DFT results

With r²SCAN, we obtain for a defect pair of a substitutional silicon atom and an interstitial hydrogen atom (Si_Ge–H_i) in Ge (at the experimental lattice parameters, charge state -1) a Bader charge of Ge (mean over 3 atoms 2.4 Å from the defect's centre) of -0.11 e, a Bader charge of Ge (mean over 3 atoms 3.0 Å from the defect's centre) of 0.03 e, a Bader charge of Ge (one atom 3.4 Å from the defect's centre) of -0.04 e, a Bader charge of Ge (mean over 3 atoms 3.6 Å from the defect's centre) of 0.01 e, a Bader charge of Ge (mean over 4 atoms 4.2 Å from the defect's centre) of -0.01 e and a Bader charge of Ge (mean over 3 atoms 5.0 Å from the defect's centre) of -0.02 e.